DFT results

At the r2SCAN with spin-orbit coupling in second variation level, K2LiCrCl6 (P-3m1) shows an orbital magnetic moment of the most magnetic atom (r2SCAN) of -0.017 μB.